Computed values

- Bi4O4Cl3Br (Amm2): PBE+D3(BJ) V/N 19.2 Å³ per atom